DFT results

ZrRu2Si2 [#139] by PBEsol+DMFT => largest screened d-shell local moment in the paramagnetic phase 0.000 μB, largest instantaneous d-shell magnetic moment 1.417 μB, QP mass enhancement 1.069
TaPd3(1 0 0) slab [#59], film thickness 4.5 Å by PBEsol+DMFT => largest screened d-shell local moment in the paramagnetic phase 0.011 μB, largest instantaneous d-shell magnetic moment 0.774 μB, QP mass enhancement 1.016